Calculated properties

| Crystal | Symmetry | Case | Functional | Remark | Result |
|---|---|---|---|---|---|
| MgCdSc₈Zr₂ | I4/mmm | +1.6% biaxial strain in the (110) plane | DFT-PBEsol | - | DOS within ~0.4 eV of EF 1.429 states/eV per atom; strain-induced change in total energy 4.906 meV/atom; mean in-plane stress (negative in compression) 2.021 GPa |
| ZrPt3S4Se4 | P3m1 | - | revTPSS | doubtful: it includes the strain energy of another functional's geometry | heat of formation -0.5 eV per atom |
| Hf₂PdPt₃ | P4mm | on the lattice of Hf2PdAu3 | DFT-HSE06 | - | calculated bandgap energy 0.0 eV |
| Hf₄AlN₂Te | P-6m2 | - | MACE-MPA-0 (machine-learned potential) | - | C44 94.09 GPa; ν_VRH 0.277; polycrystalline P-wave velocity 4.718 km/s; polycrystalline transverse sound velocity 2.620 km/s; θD from elastic constants 342.9 K |
| anti-ReO3-type sodium nitride | - | - | DFT-PBEsol | - | heat of formation 0.2 eV per atom |
| RbKAuBi | P21/m | - | BEEF-vdW | - | θD from elastic constants 100.3 K |
| RuRh₂Al₃ | P4/mmm | - | DFT-PBEsol | - | C33 379.5 GPa; C44 121.0 GPa; ν_VRH 0.260; polycrystalline P-wave velocity 6.804 km/s; polycrystalline transverse sound velocity 3.877 km/s; θD from elastic constants 543.9 K |
| tin selenide (SnSe) | Fmm2 | - | rev-vdW-DF2 | - | DOS within ~0.2 eV of EF 0.081 states/eV per atom |
| YCo₂Zn | R3m | - | PET-OMat-S (machine-learned potential) | - | bulk modulus 88 GPa |
| carbon dioxide (CO₂) | R-3m | - | DD-PBE0 | - | calculated bandgap energy 12.0 eV |
| NaAgHgGeSSe₃ | P1 | - | DFT-HSE06 | - | calculated bandgap energy 1.2 eV |
| K2GeH6 | Fm-3m | - | mBEEF | - | average electron effective mass 0.45 mₑ |
| Sc2BiSbO8 | Immm | - | DFT-PBEsol | - | bulk modulus 171 GPa |
| Y₂Ag₂ZnHgGa₄ | C222 | - | DFT-HSE06 | - | calculated bandgap energy 0.0 eV |
| Na₂TiCrTe₄ | P2/m | - | WC | - | net magnetic moment μ 0.5 Bohr magnetons per atom |
| IrPt₃ | I4/mmm | - | DFT-r2SCAN | - | calculated bandgap energy 0.0 eV |
| Co2Pt2Al | C2/m | - | DFT-PBEsol | - | lowest zone-center optical phonon frequency (negative if imaginary) 116.4 cm^-1 |
| PbGe₂Si₂ | Imm2 | - | DFT-HSE06 | doubtful | calculated bandgap energy 0.2 eV |
| PdZnAgCu | P4mm | - | PET-OMAD-S (machine-learned potential) | - | mean atomic volume 14 Å^3/atom |
| Ca4S3Se | P4/mmm | at 0.5 GPa | WC | - | mean atomic volume 23 Å^3/atom |
| Zr₂Ag₃Ge | Pmm2 | - | MACE-MPA-0 (machine-learned potential) | - | heat of formation -0.2 eV per atom |
| MgZn₅S₂Se₂Te₂ | C2 | - | MACE-MPA-0 (machine-learned potential) | - | bulk modulus 50 GPa |
| magnesium metasilicate (MgSiO₃) | Pmma | - | HSE06+D3(BJ) | - | average electron effective mass 0.42 mₑ |
| Rb₂SrCd₂S₄ | C2/m | - | DFT-HSE06 | - | calculated bandgap energy 2.8 eV |
| Cs₂NaIrCl₆ | Fm-3m | - | DFT-PBEsol | - | bulk modulus 24 GPa |
| wurtz-kesterite copper zinc silicon sulfide | - | +2% uniaxial strain along [100] | r2SCAN+D3(BJ) | - | ε∞ (isotropic average) 6.749; direction-averaged n(0) 2.598 |
| K2CaH3F | Immm | -0.5% biaxial strain in the (001) plane | DD-r2SCANH | - | calculated bandgap energy 6.4 eV |
| MgSc2Pd3 | P4/mmm | at 5 GPa | r2SCAN+SOC | - | calculated bandgap energy 0.0 eV |
| CrSe2 | Cmcm | - | r2SCAN+rVV10 | - | mean atomic volume 19 Å^3/atom |
| Mg₃InN | Pm-3m | - | DFT-r2SCAN | - | ν_VRH 0.234; polycrystalline P-wave velocity 5.983 km/s; polycrystalline transverse sound velocity 3.526 km/s; θD from elastic constants 457.0 K |
| Mg2LaNbO6 | I4/m | - | HLE16 | doubtful | direction-averaged hole mass mh (harmonic mean) 1.881 mₑ |
| Zr₈Fe₃Ni | P422 | - | DFT-r2SCAN | - | heat of formation 0.0 eV per atom |